SrPt₂GaAl in I4̄m2, No. 119 by DFT (PBEsol) (remark: without LO-TO splitting) -> highest optical phonon frequency at Γ 279 cm-1
VPtB in Cmcm, No. 63 by DFT (PBEsol) (remark: without LO-TO splitting) -> highest optical phonon frequency at Γ 910 cm-1
PbZnTe₂ in R3m, No. 160 by rVV10 (remark: without LO-TO splitting) -> highest optical phonon frequency at Γ 189 cm-1
Ti₃AgTe₆ in R3̄, No. 148 by PET-OMAD-S (machine-learned potential) (remark: without LO-TO splitting) -> highest optical phonon frequency at Γ 265 cm-1
SrSn₂Ge₂ in P3̄m1, No. 164 by PET-MAD-S 1.6 (machine-learned potential) (remark: without LO-TO splitting) -> highest optical phonon frequency at Γ 184 cm-1
In₄AlP₃Sb₂ in I4̄m2, No. 119 by PET-OMat-S (machine-learned potential) (remark: without LO-TO splitting) -> highest optical phonon frequency at Γ 323 cm-1
Nb₂Ti₃C₅ in C2/m, No. 12 by SevenNet-l3i5 (machine-learned potential) (remark: without LO-TO splitting) -> highest optical phonon frequency at Γ 689 cm-1
Ta₃NbC in C2/m, No. 12 by PET-OMat-S (machine-learned potential) (remark: without LO-TO splitting) -> highest optical phonon frequency at Γ 746 cm-1
HfAu₅ in Cmmm, No. 65 by SevenNet-l3i5 (machine-learned potential) (remark: without LO-TO splitting) -> highest optical phonon frequency at Γ 125 cm-1
Cu₄MnSe₄ in I4̄2m, No. 121 by PET-OMat-S (machine-learned potential) (remark: without LO-TO splitting) -> highest optical phonon frequency at Γ 234 cm-1
Ag4Cu3Al in R3m by EAM (force field) (remark: without LO-TO splitting) -> highest optical phonon frequency at Γ 270 cm-1
BeZn₂STe₂ in P6₃mc, No. 186 by MACE-MPA-0 (machine-learned potential) (remark: without LO-TO splitting) -> highest optical phonon frequency at Γ 472 cm-1
In₂SiS₃ in P1̄, No. 2 by rVV10 (remark: without LO-TO splitting) -> highest optical phonon frequency at Γ 531 cm-1
Hg₂ZnS₃ in Cmc2₁, No. 36 by SevenNet-l3i5 (machine-learned potential) (remark: without LO-TO splitting) -> highest optical phonon frequency at Γ 282 cm-1
CaYS₂ in P4/mmm, No. 123 by PET-OMat-S (machine-learned potential) (remark: without LO-TO splitting) -> highest optical phonon frequency at Γ 290 cm-1
Ti5TaRu6 in Immm by DFT (PBEsol) (remark: without LO-TO splitting) -> highest optical phonon frequency at Γ 323 cm-1